{"compound": "Hf(OtBu)4 adsorbed on TiN(111), with a full layer of O in the places of the next N, and H on one O in three", "system": "coverage 0.62 per nm², reacted: HfC16H38O4 (with H2 from the surface, on O)", "method": "r2SCAN+rVV10", "remark": "not checked against measurements; an idealized termination; other products may be lower", "adsorption energy with surface reaction, referenced to the gas-phase molecule (exothermic negative) [eV]": -2.34}
{"compound": "O2 adsorbed on α-cristobalite SiO2(101) with 2.4 –OSi(CH3)3 and 2.4 –OH per nm²", "system": "coverage 0.61 per nm², reacted: CH3O2 (with CH3 from the surface, on Si)", "method": "HSE06-D3//r2SCAN+rVV10", "remark": "not checked against measurements; one of several forms of this termination; other products may be lower", "adsorption energy with surface reaction, referenced to the gas-phase molecule (exothermic negative) [eV]": -1.89}
{"compound": "F2 adsorbed on bare Mo(110)", "system": "coverage 0.89 per nm², reacted: split into 2 × F (on Mo), 1 F-F bond opened", "method": "rev-vdW-DF2", "remark": "the same calculation in r2SCAN+rVV10 missed its lab check", "adsorption energy with surface reaction, referenced to the gas-phase molecule (exothermic negative) [eV]": -8.02}
{"compound": "SiH2Cl2 adsorbed at the bare (010) face of β-Ga2O3", "system": "coverage 0.73 per nm², reacted: split into SiH2 (on O) and 2 × Cl (on Ga), 2 Si-Cl bonds opened", "method": "r2SCAN+rVV10", "remark": "not checked against measurements; the surface is metastable, as it has a lower form; other products may be lower", "adsorption energy with surface reaction, referenced to the gas-phase molecule (exothermic negative) [eV]": -4.04}
{"compound": "Hf(OtBu)4 adsorbed on hydroxylated anatase TiO2(001), with 4.7 terminal OH per nm²", "system": "coverage 0.39 per nm², reacted: HfC16H37O4 (with H from the surface, on O)", "method": "rev-vdW-DF2//r2SCAN+rVV10", "remark": "not checked against measurements; the real surface's reconstruction is left out; other products may be lower", "adsorption energy with surface reaction, referenced to the gas-phase molecule (exothermic negative) [eV]": -1.37}
{"compound": "NF3 on Ge(100)-(2×1) with each dimer atom capped by a single H", "system": "coverage 0.78 per nm², reacted: split into NF2 (on Ge) and F (on Ge), 1 F-N bond opened", "method": "rev-vdW-DF2//r2SCAN+rVV10", "remark": "not checked against measurements; other products may be lower", "adsorption energy with surface reaction, referenced to the gas-phase molecule (exothermic negative) [eV]": -2.01}
{"compound": "hexafluoroacetylacetone (enol) adsorbed on Si0.5Ge0.5(100), with OH on each dimer's Si and H on its Ge, on alternate sides of the row", "system": "coverage 0.82 per nm², reacted: 1 of its O on 1 Si, 1 of its C on 1 Ge, inserted into a surface bond, and in the surface 1 Ge-Si bond opened", "method": "r2SCAN+rVV10", "remark": "not checked against measurements; one random arrangement of the alloy; other products may be lower", "adsorption energy with surface reaction, referenced to the gas-phase molecule (exothermic negative) [eV]": -1.45}
{"compound": "SiCl4/m-ZrO2(-111), hydroxylated (terminal OH: 2.3 nm⁻², bridging OH: 2.3 nm⁻², H2O: 2.3 nm⁻²)", "system": "coverage 0.75 per nm², reacted: split into SiCl3 (on O) and Cl (on Zr), 1 Si-Cl bond opened", "method": "RPBE-D3//r2SCAN+rVV10", "remark": "not checked against measurements; other products may be lower", "adsorption energy with surface reaction, referenced to the gas-phase molecule (exothermic negative) [eV]": -1.99}
{"compound": "SiMe3Cl adsorbed on bare amorphous InGaZnO4", "system": "coverage 0.86 per nm², reacted: split into SiC3H9 (on O) and Cl (on Zn), 1 Si-Cl bond opened", "method": "ωB97M-V//r2SCAN+rVV10", "remark": "not checked against measurements; one small patch, and a learned potential made the glass; other products may be lower", "adsorption energy with surface reaction, referenced to the gas-phase molecule (exothermic negative) [eV]": -2.83}
{"compound": "trimethylindium on clean Cu(111)", "system": "coverage 1.14 per nm², reacted: split into InCH3 (on Cu) and 2 × CH3 (on Cu), 2 In-C bonds opened", "method": "rev-vdW-DF2", "remark": "the same calculation in r2SCAN+rVV10 missed its lab check; other products may be lower", "adsorption energy with surface reaction, referenced to the gas-phase molecule (exothermic negative) [eV]": -1.38}
{"compound": "OH adsorbed on 4H-SiC(0001), with one OH on each top Si atom", "system": "coverage 1.02 per nm², reacted: OH2 (with H from the surface, unbound)", "method": "rev-vdW-DF2//r2SCAN+rVV10", "remark": "not checked against measurements; an idealized termination; other products may be lower", "adsorption energy with surface reaction, referenced to the gas-phase molecule (exothermic negative) [eV]": -1.04}
{"compound": "NO on H-terminated Si(111), all top-layer Si dangling bonds capped by H", "system": "coverage 0.87 per nm², reacted: its N on 2 Si, inserted into a surface bond, and in the surface 1 Si-Si bond opened", "method": "RPBE-D3//r2SCAN+rVV10", "remark": "not checked against measurements; other products may be lower", "adsorption energy with surface reaction, referenced to the gas-phase molecule (exothermic negative) [eV]": -0.01}
{"compound": "F2 on chlorinated monoclinic HfO2(-111) with 2.3 terminal and 6.9 bridging Cl per nm²", "system": "coverage 0.76 per nm², reacted: split into 2 × F (on Hf), 1 F-F bond opened", "method": "RPBE-D3//r2SCAN+rVV10", "remark": "not checked against measurements; other products may be lower", "adsorption energy with surface reaction, referenced to the gas-phase molecule (exothermic negative) [eV]": -4.59}
{"compound": "HI adsorbed on hydroxylated α-Al2O3(0001), with 15.3 bridging OH per nm²", "system": "coverage 0.73 per nm², reacted: split into I (unbound) and H (on O), 1 I-H bond opened", "method": "RPBE-D3//r2SCAN+rVV10", "remark": "not checked against measurements; other products may be lower", "adsorption energy with surface reaction, referenced to the gas-phase molecule (exothermic negative) [eV]": -1.16}
{"compound": "trisilylamine adsorbed on bare cubic TaN(100), distorted", "system": "coverage 0.65 per nm², reacted: split into SiH2 (on N and Ta), 3 × H (on Ta) and Si2NH4 (on N and Ta), 3 Si-H and 1 Si-N bonds opened", "method": "r2SCAN+rVV10", "remark": "this method missed its lab check; the thin slab distorts; the surface is metastable, as it has a lower form; other products may be lower", "adsorption energy with surface reaction, referenced to the gas-phase molecule (exothermic negative) [eV]": -4.04}
{"compound": "HfCp(NMe2)3 adsorbed on β-Si3N4(0001) with 6.0 OH and 6.0 NH per nm²", "system": "coverage 0.67 per nm², reacted: HfC11H24N3 (with H from the surface, on O)", "method": "r2SCAN+rVV10", "remark": "not checked against measurements; the surface is metastable, as it has a lower form; other products may be lower", "adsorption energy with surface reaction, referenced to the gas-phase molecule (exothermic negative) [eV]": -1.45}
{"compound": "H2O adsorbate on a clean GaN(10-10) substrate", "system": "coverage 1.01 per nm², reacted: split into OH (on Ga) and H (on N), 1 O-H bond opened", "method": "rev-vdW-DF2//r2SCAN+rVV10", "remark": "not checked against measurements", "adsorption energy with surface reaction, referenced to the gas-phase molecule (exothermic negative) [eV]": -2.25}
{"compound": "Ru(0001) with adsorbed SiBr4 and no other surface species or termination layer", "system": "coverage 0.99 per nm², reacted: split into SiBr (on Ru) and 3 × Br (on Ru), 3 Br-Si bonds opened", "method": "vdW-DF2", "remark": "the same calculation in r2SCAN+rVV10 missed its lab check; other products may be lower", "adsorption energy with surface reaction, referenced to the gas-phase molecule (exothermic negative) [eV]": -4.35}
{"compound": "AlMeCl2 adsorbed on bare W(110)", "system": "coverage 0.88 per nm², reacted: split into AlCH3 (on W) and 2 × Cl (on W), 2 Al-Cl bonds opened", "method": "rev-vdW-DF2", "remark": "the same calculation in r2SCAN+rVV10 missed its lab check; counts from the monomer, though the vapour can be largely dimers; other products may be lower", "adsorption energy with surface reaction, referenced to the gas-phase molecule (exothermic negative) [eV]": -3.22}
{"compound": "adsorption of SiCl4 on fluorinated wurtzite ZnO(0001) carrying 5.6 bridging F per square nanometre", "system": "coverage 0.92 per nm², reacted: split into SiCl3 (on F) and Cl (on Zn), 1 Si-Cl bond opened", "method": "rev-vdW-DF2//r2SCAN+rVV10", "remark": "not checked against measurements; the slab has an unscreened polarization field; other products may be lower", "adsorption energy with surface reaction, referenced to the gas-phase molecule (exothermic negative) [eV]": -1.84}
{"compound": "acetic acid adsorbed on bare bixbyite Y2O3(111)", "system": "coverage 0.52 per nm², reacted: split into C2H3O2 (on Y) and H (on O), 1 O-H bond opened", "method": "ωB97M-V//r2SCAN+rVV10", "remark": "other products may be lower", "adsorption energy with surface reaction, referenced to the gas-phase molecule (exothermic negative) [eV]": -3.64}
{"compound": "Ti(0001) with adsorbed SiCl4 and no other surface species or termination layer", "system": "coverage 0.84 per nm², reacted: split into Si (on Ti) and 4 × Cl (on Ti), 4 Si-Cl bonds opened", "method": "rev-vdW-DF2", "remark": "the same calculation in r2SCAN+rVV10 missed its lab check; the program warned about an electronic state; other products may be lower", "adsorption energy with surface reaction, referenced to the gas-phase molecule (exothermic negative) [eV]": -9.05}
{"compound": "hexafluoroacetylacetone (enol) adsorbed on bare AlN(10-10)", "system": "coverage 1.08 per nm², reacted: split into C5H2O2F5 (on Al and N) and F (on Al), 1 O-H and 1 C-F bonds opened and 1 O-H bond formed", "method": "RPBE-D3//r2SCAN+rVV10", "remark": "not checked against measurements; other products may be lower", "adsorption energy with surface reaction, referenced to the gas-phase molecule (exothermic negative) [eV]": -4.64}
{"compound": "Hf(MeCp)2Me(OMe) adsorbed on bare RuO2(110)", "system": "coverage 0.85 per nm², reacted: its Hf on 1 O, rearranged, and in the adsorbate 4 Hf-C bonds opened and 1 C-C bond formed", "method": "r2SCAN+rVV10", "remark": "this method missed its lab check; the slab's magnetism is unchecked; the slab's magnetism is probably much exaggerated; other products may be lower", "adsorption energy with surface reaction, referenced to the gas-phase molecule (exothermic negative) [eV]": -3.28}